DFT results

| crystal | space group | theory | average nearest-neighbor distance around Al (CN = 6) [Å] |
|---|---|---|---|
| monoclinic AlNbO4 | C2/m | r2SCAN | 1.909 |
| Al2In2SbTe3 | Imm2 | r2SCAN | 2.960 |
| YAl2In3Te6 | C2/m | r2SCAN | 2.865 |